Calculated properties

Calculations on Hf2Au on Ge(110) with r²SCAN with HSE06 band edges (remark: this method failed its lab check) yield an n-type barrier height of 0.47 eV and a p-type barrier height of 0.19 eV.
Calculations on ZrRu(110) on ZrS2(0001) with r²SCAN+rVV10 yield a d_min (film–substrate) of 2.35 Å and an interface dipole potential step ΔV of -1.02 eV.
Calculations on Mg_Ge or Mg_Si at the Ge/Si0.25Ge0.75(001) heterointerface (areal density 0.79 × 10¹⁴ cm⁻²) with r2SCAN meta-GGA (remark: the alloy is an ordered stand-in) yield an E(solute at interface) − E(solute in bulk Si0.25Ge0.75) of -0.25 eV and a ΔE_seg (bulk Ge → interface) of 0.05 eV.
With r²SCAN+rVV10, we obtain for W(110) on WO3(001) (monoclinic tungsten trioxide structure) (remark: this method failed its lab check) a work of separation of 1.86 J m-2, a Wad (capped at 2γ_metal) of 1.86 J m-2 and an equilibrium wetting angle θeq of 122 degrees.